Computed values

Compound & Case & Method & Remark & Transition level above valence band of 4H-SiC (0/-1) [eV] \\
\hline
near-interface V_O for SiO2 on polar 4H-SiC faces, model 3 & 1.1 Å into the amorphous SiO2 from interface 1, the Si face, (0001), of 4H-SiC against SiO2, at a site bonded to 2 Si & TASK & one site in one model; one charge is only metastable; the same calculation in HSE06 missed its lab check & 3.47 \\